DFT results

trigonal ordered In0.5Ga0.5P0.5Sb0.5 (P3m1), (0001) plane strained biaxially by +0.8% / PET-OMAD-S (machine-learned potential) / energy relative to the unstrained cell: 0.989 meV/atom / mean in-plane stress, positive in tension: 0.734 GPa
monoclinic BiSb3SeTe5 (Cm), (100) plane strained biaxially by -4.5% / PBE+D3(BJ) / energy relative to the unstrained cell: 29.87 meV/atom / mean in-plane stress, positive in tension: -3.331 GPa
ZnTe, (001) plane strained biaxially by +2.25%, remaining dimensions unchanged / bond-order (force field) / energy relative to the unstrained cell: 9.867 meV/atom / mean in-plane stress, positive in tension: 2.368 GPa
cubic ordered Al0.75Ga0.25P (P-43m), (111) plane strained biaxially by -1.6% / PET-OMat-S (machine-learned potential) / energy relative to the unstrained cell: 6.167 meV/atom / mean in-plane stress, positive in tension: -3.026 GPa
Zn2SnO4 (Pbam), +1% biaxial strain in the (001) plane / PBEsol / energy relative to the unstrained cell: 1.806 meV/atom / mean in-plane stress, positive in tension: 2.414 GPa
tetragonal SiO2 (I-4), (110) plane strained biaxially by +1.5%, remaining dimensions unchanged / PET-OMAD-S (machine-learned potential) / energy relative to the unstrained cell: 1.270 meV/atom / mean in-plane stress, positive in tension: 0.855 GPa
monoclinic SnSi3CGe3 (Cm), (010) plane strained biaxially by -1.5% / PET-OMAD-S (machine-learned potential) / energy relative to the unstrained cell: 3.967 meV/atom / mean in-plane stress, positive in tension: -2.246 GPa
tetragonal ordered K0.5Na0.5AlTe2 (I422), uniaxial strain ∥ [001]: +1.5% / vdW-DF-cx / energy relative to the unstrained cell: 1.555 meV/atom / uniaxial stress, positive in tension: 1.066 GPa
tetragonal WSi2, (001) plane strained biaxially by -1.2% / PET-MAD-S 1.6 (machine-learned potential) / energy relative to the unstrained cell: 5.848 meV/atom / mean in-plane stress, positive in tension: -6.068 GPa
monoclinic ordered In0.5Al0.5As0.5Sb0.25P0.25 (Pm), (100) plane strained biaxially by +2%, remaining dimensions unchanged / PET-OMAD-S+D3(BJ) (machine-learned potential) / energy relative to the unstrained cell: 8.469 meV/atom / mean in-plane stress, positive in tension: 2.555 GPa
tetragonal Pt6FeMn (P4/mmm), (001) plane strained biaxially by +3% / PET-OMat-S (machine-learned potential) / energy relative to the unstrained cell: 17.24 meV/atom / mean in-plane stress, positive in tension: 5.931 GPa
orthorhombic ordered Ta0.5Nb0.5As0.5P0.5 (Imm2), (100) plane strained biaxially by +0.5% / PBEsol / energy relative to the unstrained cell: 0.785 meV/atom / mean in-plane stress, positive in tension: 1.555 GPa
monoclinic ScLuSi2O7 (C2), uniaxial strain ∥ [100]: -2.25% / PBE / energy relative to the unstrained cell: 4.405 meV/atom / uniaxial stress, positive in tension: -4.994 GPa
hexagonal close-packed Mg, (11-20) plane strained biaxially by -2.4%, remaining dimensions unchanged / vdW-DF-cx / energy relative to the unstrained cell: 8.697 meV/atom / mean in-plane stress, positive in tension: -2.525 GPa
C54 TiSi2 (Fddd), -2.4% uniaxial strain along [010] / PET-MAD-S 1.6 (machine-learned potential) / energy relative to the unstrained cell: 7.017 meV/atom / uniaxial stress, positive in tension: -6.984 GPa
orthorhombic ordered Sn0.5Ge0.5O2 (Cmmm), (001) plane strained biaxially by +0.75% / MACE-MPA-0 (machine-learned potential) / energy relative to the unstrained cell: 1.143 meV/atom / mean in-plane stress, positive in tension: 2.169 GPa